Compound	Symmetry	System	Method	Remark	Result
(010)-oriented Al₅AuLaPt surface	Imm2, no. 44	film 10.9 angstroms in thickness	TM	doubtful	DOS near EF (about ±0.2 eV) 0.435 states/eV per atom
Rb2KOCl	Cmcm	neutral Li interstitial, 30-atom cell	HSE	-	calculated largest spacing between adjacent energy levels near the Fermi level 2.087 eV; calculated occupied-unoccupied gap 0.000 eV
(110)-oriented InZnZr₂ surface	P4/mmm, no. 123	film 6.4 angstroms in thickness	r²SCAN	-	average nearest-neighbor distance ⟨dNN⟩ 2.946 Å; slab thickness between the outermost nuclei 4.714 Å; minimum interatomic distance 2.863 Å
Pt₂Te₃	C2/m, no. 12	Al_Pt center (next to 3 Pt and 3 Te), 1-in-12 replacement	optB88-vdW	doubtful: it includes the strain energy of another functional's geometry	ΔE_sub -0.04 eV
(010)-oriented Ag₂F₈GaNi surface	Cmmm, no. 65	film 11.1 angstroms in thickness	r²SCAN	-	total magnetic moment per atom 0.08 Bohr magnetons per atom
HfMgPt₂Sr	I4̄m2, no. 119	Au_Pt center, 1-in-10 replacement	LDA	-	DOS near EF (about ±0.4 eV) 0.713 states/eV per atom
C₄MoTi₇	R3m, no. 160	v_Ti⁰ center (site 2 of 3), 24 atoms per supercell	r²SCAN	-	DOS near EF (about ±0.4 eV) 0.532 states/eV per atom
(110)-oriented InNb₈ surface	I4/mmm, no. 139	film 6.9 angstroms in thickness	PET-OMat-S (machine-learned potential)	-	surface formation energy 2.24 J m-2
BaO₁₆Ta₆	Amm2, no. 38	S_O center (site 4 of 10), 1-in-32 replacement	HSE	-	calculated largest spacing between adjacent energy levels near the Fermi level 2.964 eV; calculated occupied-unoccupied gap 2.964 eV
Mg₃Pt₂Zr	Pmc2₁, no. 26	v_Mg⁰ center (next to 6 Mg, 4 Pt and 2 Zr), 24-atom supercell, referenced to the pure elements	r²SCAN	-	ΔEf 1.56 eV
(101̄0)-oriented CuIn₃La₃Pt₂ surface	P6̄2m, no. 189	film 13.3 angstroms in thickness	HISS	-	work function 2.74 eV
Br₂Cl₄GeRb₂	I4/mmm, no. 139	v_Ge⁰ center, 36 atoms per supercell	BLYP+D3	-	M_tot per cell 4 Bohr magnetons; maximum local spin moment 0.872 Bohr magnetons
Sc₈Y	I4/mmm, no. 139	-	HSE	-	calculated bandgap 0.00 eV
CoTi₃Zn₂	P4/mmm, no. 123	Ni_Co center, 1-in-4 replacement	PET-OMat-S (machine-learned potential)	-	ΔE_sub 0.04 eV
(110)-oriented Mn₅NbV₄ surface	P4/mmm, no. 123	film 6.1 angstroms in thickness	GGA-PBEsol	doubtful	work function 4.74 eV
Cu₂Ni	P3̄m1, no. 164	-	r2SCAN+rVV10	-	E_form 0.02 eV/atom
AuO₂Rb₅Te	P4/mmm, no. 123	-	RS-DDH	-	photon energy at which the absorption coefficient reaches 10 μm⁻¹ 4.624 eV; reflectance (589 nm) 7.782 %; n(589 nm) 1.774; optical constant k at λ = 589 nm 0.000; n(193 nm) 2.149; optical constant k at λ = 193 nm 0.824
Al₃In₃NP₅	P3m1, no. 156	Si_Al center (site 1 of 3), 1-in-9 replacement	r²SCAN	doubtful	ΔE_sub 1.51 eV
ordered Mg₀.₇₅Zn₀.₂₅O	P4/nmm, no. 129	F_O center (site 1 of 4), 3.12% F doping	HSE	-	calculated occupied-unoccupied gap 0.000 eV
C₃O₃Rb	C2/m, no. 12	v_Rb⁰ center, 28 atoms per supercell	r²SCAN	-	M_tot per cell 1 Bohr magnetons; maximum local spin moment 0.107 Bohr magnetons
(110)-oriented InNbTi₂ surface	P4/mmm, no. 123	film 7.1 angstroms in thickness	r²SCAN	-	DOS near EF (about ±0.2 eV) 1.233 states/eV per atom
Mg4ZnCdO6	Pm	-	GGA-PBEsol	doubtful	direction-averaged hole mass mh (harmonic mean) 1.237 mₑ
CsLiSeO4	F-43m	-	MACE-MPA-0 (machine-learned potential)	-	lowest q = 0 optical phonon frequency ν_opt (minus sign if imaginary) -76.65 cm⁻¹
D03 Ta₃W	Fm3̄m, no. 225	-	MS2	-	V/N 17.0 Å³ per atom